DFT results

Na2(OH)I in No. 11 was studied in DFT-r2SCAN, where its calculated E_g equals 3.49 eV. KBeSbSe3 in No. 11 was studied in r2SCAN+rVV10, where its calculated E_g equals 1.67 eV.